Computed values

When GaAlO2 (space group R-3m) is calculated with DFT-r2SCAN, the formation energy is -2.4 eV atom⁻¹.